Simulation summary

Compound  Symmetry  Case  Theory  Remark  Result
β-Si3N4(0001) with 6.0 NH2 and 6.0 NH per nm²  -  band of the bend of SiH bonded to two Cl and N (mixed with the symmetric Si-N stretch of NH bonded to two Si; skeletal bend at SiH bonded to two Cl and N; the lower in wavenumber of 2 such; one mode per cell) at the reacting site after the step N-H* + SiHCl3 → N-SiHCl2* + HCl, 1.5 nm² cell  rev-vdW-DF2  such values missed their lab check in r2SCAN+rVV10; the product may have lower forms  harmonic frequency 771 1/cm
SiO$_2$(101) (α-cristobalite, 4.9 single silanols/nm²)  -  band of the Si-O stretch of OH bonded to Si (mixed with the bend of OH bonded to Si; motion of the slab's own bonds; 8 modes per cell) at the reacting site before the step O-H* + SiMe3Cl → O-SiMe2Cl* + CH4, cell covering 1.6 square nanometres  rev-vdW-DF2  such values missed their lab check in r2SCAN+rVV10  intensity-weighted harmonic frequency ΣI_iω_i/ΣI_i 899 1/cm
zinc-blende GaSb  F-43m  Be on Ga's site next to Ga on Sb's site, charge -1, C3v symmetry, further mode above the host's phonon bands: the highest of 2, largest on a Ga with 3 Ga as neighbours  r2SCAN  -  harmonic vibrational frequency 269 1/cm
wurtzite gallium mononitride  P6$_3$mc  P-P pair (P$_\text{N}$–P$_\text{N}$), charge +2, Cs symmetry, local vibrational mode: the 3rd highest of 4, in a phonon gap  RPBE at r²SCAN's lattice  its lab check passed, but had no case like this  harmonic vibrational frequency 439 1/cm
bare p(2x2) Si(100) slab with buckled Si–Si dimers  -  band of the Hf-Cl stretch of Cl bonded to Hf (mixed with the motion of the slab's own bonds; the lower in wavenumber of 2 such; 2 modes per cell) at the reacting site after the step HfCl4 → HfCl3* + Cl*, cell covering 1.2 square nanometres  rev-vdW-DF2  the product may have lower forms; less sure, as it couples to atoms that were held  intensity-weighted harmonic frequency ΣI_iω_i/ΣI_i 327 1/cm
bare (111)-oriented Rh  -  band of the symmetric Mo-Cl stretch of Cl bonded to Mo and Rh (mixed with the Rh-Cl stretch of Cl bonded to Mo and Rh; one mode per cell) at the reacting site after the step MoCl5 → MoCl4* + Cl*, cell covering 1.0 square nanometres  PBEsol  such values missed their lab check in r2SCAN+rVV10; the product may have lower forms  harmonic frequency 321 1/cm
a-InGaZnO$_4$ (6.9 OH/nm²)  -  band of the Al-Cl stretch of Cl bonded to Al (one mode per cell) at the reacting site before the step O-H* + O-AlCl2* → (O)2AlCl* + HCl (earlier: AlCl3 monomer binds at O-H and loses Cl as HCl), cell covering 1.2 square nanometres  r²SCAN+rVV10  such values missed their lab check in r2SCAN+rVV10; one small patch, and a learned potential made the glass; other bonds also changed, which the equation doesn't show  harmonic frequency 538 1/cm; ω$_{harm}$ (D in place of H) 534 1/cm
C-type scandium(III) oxide  -  H-vacancy pair (H$_\text{i}$–V$_\text{Sc}$), charge -2, C1 symmetry, local vibrational mode: the 2nd highest of 3, a bend or wag of H across its bond to O  RPBE at r²SCAN's lattice  -  harmonic vibrational frequency 944 1/cm
tetragonal germanium oxide  -  H-N pair (H$_\text{i}$–N$_\text{O}$), charge 0, Cs symmetry, local vibrational mode: the 3rd highest of 3, a bend or wag of H across its bond to N  r2SCAN  -  harmonic vibrational frequency 1066 1/cm; harmonic LVM frequency (defect nitrogen as ¹⁵N instead of ¹⁴N) 1063 1/cm
alpha-Al2O3  R-3c  C on Al's site next to a vacancy of Al, charge +2, C1 but nearly C3 symmetry, local vibrational mode: the highest of 3  PBEsol at r²SCAN's lattice  its lab check passed, but had no case like this; the ground state's spin is unsure  harmonic vibrational frequency 1468 1/cm
Ru(0001) with a (2×2) O adlayer at quarter-monolayer coverage in hcp hollows  -  band of the C-H stretch of CH3 bonded to N (the lower in wavenumber of 2 such; one mode per cell) at the reacting site after the step SiMe3(NMe2) → SiMe3* + NMe2*, cell covering 1.0 square nanometres  r²SCAN+rVV10  such values missed their lab check in r2SCAN+rVV10; the product may have lower forms  harmonic frequency 2654 1/cm; anharmonic frequency (Morse estimate) 2521 1/cm; ω$_{harm}$ (D in place of H) 1938 1/cm
4H-SiC  P63mc  Mg on Si's site next to a vacancy of C, 4H polytype, charge -2, Cs symmetry, local vibrational mode: the 3rd highest of 3, mostly of atoms other than the defect's Mg, in a phonon gap  r2SCAN  its lab check passed, but had no case like this  harmonic vibrational frequency 675 1/cm; harmonic frequency with ²⁶Mg replacing ²⁴Mg at the defect's Mg site 674 1/cm; harmonic LVM frequency ω with ¹³C instead of ¹²C at one C neighbor 2.16 Å from the defect Mg atom 664 1/cm
hydroxylated monoclinic HfO$_2$($\bar{1}$11) with terminal and bridging OH densities of 2.3 and 2.3 nm⁻² respectively  -  band of the scissor of CH2 bonded to Al and C (2 modes per cell) at the reacting site after the step O-H* + AlEt3 → O-AlEt2* + C2H6, cell covering 1.3 square nanometres  PBEsol  such values missed their lab check in r2SCAN+rVV10; the product may have lower forms  intensity-weighted harmonic frequency ΣI_iω_i/ΣI_i 1368 1/cm
saturated AlN(10$\bar{1}$0) with one Al–OH bond per topmost Al and one N–H bond per topmost N  -  band of the Al-O stretch of OH bonded to Al (mixed with the bend of OH bonded to Al; motion of the slab's own bonds; 4 modes per cell) at the reacting site before the step O-H* + MoO2Cl2 → O-MoO2Cl* + HCl, cell covering 0.9 square nanometres  PBEsol  -  intensity-weighted harmonic frequency ΣI_iω_i/ΣI_i 764 1/cm
zinc-blende GaAs  F-43m  C on As's site next to Si on Ga's site, charge 0, C3v symmetry, local vibrational mode: the 3rd highest of 4, 2-fold degenerate  r2SCAN  -  harmonic vibrational frequency 339 1/cm; harmonic wavenumber for a supercell of 64 lattice sites with single-k-point sampling 341 1/cm; harmonic vibrational frequency with silicon-30 substituted for the defect's silicon-28 atom 330 1/cm; harmonic frequency with ¹³C substituted for ¹²C at the defect C atom 338 1/cm
diamond-cubic Ge  Fd-3m  In on Ge's site next to N on Ge's site, at the measured lattice, charge 0, C3v symmetry, local vibrational mode: the 2nd highest of 2  r2SCAN  -  harmonic vibrational frequency 408 1/cm; harmonic wavenumber for a supercell of 64 lattice sites with single-k-point sampling 415 1/cm; harmonic LVM frequency (defect nitrogen as ¹⁵N instead of ¹⁴N) 396 1/cm